First-principles data

DFT (r2SCAN) predicts that B3AlN3As (space group #38) (under 1.5 GPa pressure) has a frequency of the lowest Γ-point optical mode (negative values denote imaginary frequencies) of -191.1 cm-1. HISS predicts that Hg3SSe2 (space group #156) (under 4 GPa pressure) has a volume per atom of 26.1 Å³ per atom. HISS gives CuGa2AsS2 (space group #119) a volume per atom of 19.9 Å³ per atom. LAK predicts that Hf2CO (space group #129) (with the lattice vectors of Hf2CN) has a calculated band gap Eg of 0.00 eV. DFT-PBEsol predicts that Mg3BN3 (space group #123) (under 15 GPa pressure) (remark: doubtful: the gap is so narrow that the bands may be crossed or inverted) has a calculated Eg (direct) of 0.309 eV. EV93 gives K2Al2P2S (space group C2/m) (remark: doubtful) an electron band mass of 0.40 m0. DFT-PBEsol gives ordered BaMg1.5Zn0.5 (space group #166) a density of 3.788 g/cm³, an average nearest-neighbor distance ⟨dNN⟩ of 3.348 Å, a cell parameter a of 6.338 Å, a c-axis lattice parameter of 15.61 Å and an avg. NN distance at the Zn site (6 neighbors) of 3.181 Å. vdW-DF3-opt1 gives RuAgZn2 (space group #123) (with the lattice vectors of RuCuZn2) (remark: doubtful) a ⟨vF⟩ of 5.453 10⁵ m/s. DFT (LDA) predicts that CoSn2 (space group I4/mcm) (remark: without LO-TO splitting) has a maximum zone-center phonon frequency (no LO-TO splitting) of 228 cm-1. hybrid DFT (HSE06) predicts that CuGeP2 (space group #122) (biaxial ε∥ = +1%, (001) plane) has a calculated band gap Eg of 0.00 eV. optB88-vdW gives HfPtS4 (space group #164) (biaxial ε∥ = -1%, (0001) plane) a volume per atom of 20.6 Å³ per atom. MS-B86bl gives YTaAs (space group #139) (biaxial ε∥ = +1.5%, (001) plane) a density of electronic states g(E) within roughly 0.2 eV on either side of the Fermi level of 0.613 states/eV per atom, a strain energy per atom of 7.112 meV/atom and a direction-averaged in-plane stress σip (positive for tension) of 3.687 GPa. rev-vdW-DF2 predicts that Ca2HgO3 (space group #166) (remark: doubtful: it includes the strain energy of another functional's geometry) has a formation energy per atom of -2.33 eV atom⁻¹. HLE16 gives AgPbSb (space group #216) a calculated Eg (direct) of 0.705 eV. hybrid DFT (HSE06) predicts that ScAu5 (space group F-43m) has a B0 of 133 GPa. WC predicts that Ag4Si (space group Cmmm) (on the lattice of Pd4Si) has a density of electronic states g(E) within roughly 0.2 eV on either side of the Fermi level of 0.307 states/eV per atom.